Computed values

r2SCAN+rVV10 gives triisobutylaluminium adsorbed on a full inhibitor layer of (dimethylamino)trimethylsilane (bound by SiMe3(NMe2) → SiC5H14N* + ½ H2; 2.0 per nm²), less one molecule per cell, on clean Mo(110) surface (1.54 nm² cell) a shortest distance from the molecule's Al to the surface's Mo of 2.74 Å and a height of the precursor's Al above the undisturbed layer's top heavy atom of -2.4 Å.